DFT results

## Cs5AgBr4 (I4/mmm), (110) surface, 14.5 Å film
PBEsol+D3 results
E_vac − E_CBM: 1.3 eV

## ordered In0.2Ga0.8As(010) slab (#8), film 8.1 angstroms in thickness
r²SCAN results
E_vac − E_CBM: 3.9 eV